DFT results

- C8 Si7 Zr1 (space group P3m1, #156): SevenNet-l3i5 (machine-learned potential) (remark: without LO-TO splitting) highest optical phonon frequency at Γ 887 cm^-1
- Hf1 O6 Si1 Zr1 (space group P2221, #17), P2221-ordered, unlike-pair fraction 0%: HSE06 calculated bandgap energy 6.26 eV
- Co1 Cu1 Ti1 (space group Imma, #74): optB88-vdW near-Fermi-level density of states (DOS, window half-width ≈ 0.2 eV) 1.109 states/eV per atom
- La1 O6 Ru1 Sn1 Ti1 (space group F-43m, #216): r2SCAN net spin moment 0.10 μB/atom
- Ba3 O9 Sn1 Ti2 (space group Cmm2, #35): PBEsol (remark: doubtful) hole effective mass (harmonic mean over directions) 1.087 m0
- InGa2P3 (space group I-4m2), -2.4% uniaxial strain along [100]: GFN1-xTB (tight binding) ΔE vs. the undeformed cell 4.212 meV/atom, uniaxial stress (tension positive) -2.431 GPa
- O6 Sn1 Sr1 Ti2 (space group Fm-3m, #225): SevenNet-0 (machine-learned potential) (remark: without LO-TO splitting) highest optical phonon frequency at Γ 789 cm^-1
- Ba2 O6 Sn1 Ti1 (space group Amm2, #38), +1% uniaxial deformation along [001]: PBE calculated bandgap energy 2.28 eV